Simulation summary

r2SCAN+rVV10 predicts that the reaction Ga(CH3)3(g) → Ga(CH3)2* + CH3* (dissociative adsorption; Ga(CH3)2 goes to the As atom and CH3 to the Ga atom) at two top atoms that surface each other across a trough (bare Ga and bare As) on clean GaAs (110) facet (1.35 nm² surface cell) has a length of the new Ga-As bond in the product of 2.49 Å and a length of the new C-Ga bond in the product of 2.02 Å.